Task: estimate the HSE06 result for ordered In₀.₂₅Al₀.₇₅Sb(112̄0) (R3m, #160) (4.4 Å thick).
Answer: CBM depth below vacuum 3.49 eV

Task: estimate the SCAN result for the lithium tantalum oxide Li₃TaO₄ (I4̄3m, #217).
Answer: hole effective mass (harmonic mean over directions) 2.646 m₀

Task: estimate the r2SCAN+D3(BJ) result for scandium-site gold (AuSc) (site 1 of 2) in scandium sulfide Sc₂S₃ (Fddd, #70) (1/16 substitution).
Answer: calculated maximum bandgap in the neighbourhood of the Fermi energy 0.956 eV and calculated occupied-unoccupied gap 0.956 eV
When undoped Sc2S3 (Fddd) is measured, the band gap is 2.78 eV.

Q: What does HSE06 give for the Au-Ag-In compound Au₃Ag₃In₂ (P3m1, #156)?
A: The calculated bandgap energy is 0.00 eV.

Task: estimate the MACE-MPA-0 (machine-learned potential) result for aluminum-site zinc (ZnAl) (site 2 of 4) in Al₇P₂As₅ (I4̄m2, #119) (1/14 substitution).
Answer: ΔE_sub 1.02 eV

Q: What does HSEsol give for a neutral sulfur-on-selenium antisite defect (SSe) in a sheet of ordered PtS₁.₅Se₀.₅ (cell size N_atoms = 36) (remark: doubtful)?
A: The ionization energy is 6.71 eV.

Task: estimate the HSE06 result for the (11-20) surface of BaSrO2 (P-6m2) (5.5 Å film).
Answer: calculated smallest valence-to-conduction band gap at the same k-point 1.724 eV

Q: What does SevenNet-l3i5 (machine-learned potential) give for the neutral yttrium vacancy (VY) (8-fold site) in Mg-Y compound Mg₃Y₂ (P4/mmm, #123) (supercell of 40 atoms, under yttrium-rich conditions)?
A: The E_form is 1.26 eV.

Q: What does HSE06 give for the (100) facet of Ti-Ta-Nb compound TiTa₂Nb₂ (C2/m, #12) (20.0 Å thick)?
A: The D(E) averaged from about 0.2 eV below to about 0.2 eV above E_F is 1.086 states/eV per atom.

Q: What does HSE06 give for the neutral aluminum self-interstitial (Alᵢ) in Zr-Ag-Al compound Zr₂AgAl (P4/mmm, #123) (32 atoms per supercell, pure elements as reference) (remark: doubtful: it includes the strain energy of another functional's geometry)?
A: The E_form is 1.43 eV.

Q: What does r²SCAN give for the (001) facet of Rh-Co-Ni-Al compound RhCo₃Ni₂Al₆ (C2/m, #12) (12.2 Å thick)?
A: The total magnetic moment per atom is 0.19 Bohr magnetons per atom.

Q: What does PBEsol give for the neutral tantalum vacancy (VTa) (site 2 of 2) in zirconium tantalum carbide ZrTa₃C₄ (I4/mmm, #139) (32 atoms per supercell, pure elements as reference)?
A: The E_form is 5.29 eV.

Q: What does HSE12s give for the (001) facet of magnesium hafnium sulfide MgHf₂S₄ (C2/m, #12) (5.5 Å thick) (remark: doubtful: it includes the strain energy of another functional's geometry)?
A: The surface formation energy is 1.73 J/m².

Q: What does LDA give for a sheet of La2PbI2 (R-3m) (1 layer)?
A: The ionization energy is 4.44 eV.

Q: What does BLYP give for RuPS(001) (P2₁/c, #14) (10.8 Å thick)?
A: The calculated smallest valence-to-conduction band gap at the same k-point is 0.510 eV.

Task: estimate the HSE06 result for the (001) facet of strontium tantalum nitride Sr₂TaN₃ (C2/c, #15) (6.2 Å thick).
Answer: ionization energy 4.32 eV

Task: estimate the r2SCAN+SOC result for the (110) facet of platinum antimonide Pt₈Sb (I4/mmm, #139) (11.9 Å thick) (remark: doubtful: it includes the strain energy of another functional's geometry).
Answer: surface formation energy 2.01 J/m²

Task: estimate the SCAN+rVV10 result for Ba₂SeH₂(101̄1) (P3̄m1, #164) (6.9 Å thick) (remark: doubtful: it includes the strain energy of another functional's geometry).
Answer: surface formation energy 0.79 J/m²

Task: estimate the mBEEF result for the (101̄1) facet of Cr-Ru compound Cr₈Ru₅ (R3̄m, #166) (11.8 Å thick) (remark: doubtful: it includes the strain energy of another functional's geometry).
Answer: surface formation energy 2.88 J/m²

Q: What does r²SCAN give for a (111) film of VRu3 (about 9 Å thick, with Ni for the outermost Ru)?
A: The workfunction is 4.60 eV.

Q: What does r²SCAN give for the (101) facet of Ti-Au compound TiAu₂ (I4/mmm, #139) (15.8 Å thick)?
A: The mean NN distance is 2.750 Å, the film thickness (nucleus to nucleus) is 14.89 Å and the shortest nearest-neighbor distance is 2.654 Å.

Task: estimate the r²SCAN result for ordered MgSn₀.₅Si₀.₅As₂(100) (I4̄, #82) (6.0 Å thick).
Answer: ionization energy 5.20 eV

Q: What does HSE06+D3 give for a free-standing 2D crystal of ordered GaTe₀.₅S₀.₅ (P3̄m1, #164) (thickness of 2 layers)?
A: The mean NN distance is 2.468 Å, the z_max − z_min of the atomic positions is 13.22 Å and the average layer-to-layer distance is 8.659 Å.

Task: estimate the r2SCAN+D3(BJ) result for the neutral gallium vacancy (VGa) (site 4 of 4) in gallium aluminum nitride Ga₂AlN₃ (Pm, #6) (48 atoms per supercell, pure elements as reference) (remark: doubtful: it includes the strain energy of another functional's geometry).
Answer: E_form 7.62 eV

Task: estimate the r2SCAN+SOC result for Hf₅C₄N(010) (Immm, #71) (6.9 Å thick).
Answer: D(E) averaged from about 0.2 eV below to about 0.2 eV above E_F 0.159 states/eV per atom

Task: estimate the HSE06 result for the cesium silver oxide CsAgO (I4/mmm, #139).
Answer: calculated maximum bandgap in the neighbourhood of the Fermi energy 2.732 eV and calculated occupied-unoccupied gap 2.732 eV

Q: What does r²SCAN give for the (010) surface of IrP2 (P21/c) (14.5 Å film)?
A: The workfunction is 5.10 eV.

Q: What does BEEF-vdW give for the (001) surface of MnSb2 (Pa-3) (12.9 Å film) (remark: doubtful: it includes the strain energy of another functional's geometry)?
A: The surface formation energy is 0.52 J/m².

Q: What does HSE12 give for Cd₃Al₂GaAs₃Se₃ (Cm, #8)?
A: The calculated bandgap energy is 2.03 eV.

Task: estimate the PET-OMat-S (machine-learned potential) result for the titanium germanide TiGe₂ (P2₁/m, #11).
Answer: bulk modulus K 101 GPa

Q: What does r²SCAN give for the (101) facet of Ta-Ir compound Ta₄Ir (I4/m, #87) (9.0 Å thick)?
A: The mean NN distance is 2.661 Å, the film thickness (nucleus to nucleus) is 8.016 Å and the shortest nearest-neighbor distance is 2.569 Å.

Task: estimate the LDA result for the strontium aluminum sulfide SrAl₂S₄ (I422, #97).
Answer: enthalpy of formation -1.57 eV atom⁻¹